According to rev-vdW-DF2, the Pd3Au3Cu2 (100) surface (Immm) (thickness t = 9.8 Å) has a density of states within about 0.2 eV of the Fermi energy of 0.531 states/eV per atom. At the r2SCAN+SOC level, the (110) surface of LiTl (Pm-3m) (16.9 Å film) shows a density of states within about 0.2 eV of the Fermi energy of 0.282 states/eV per atom.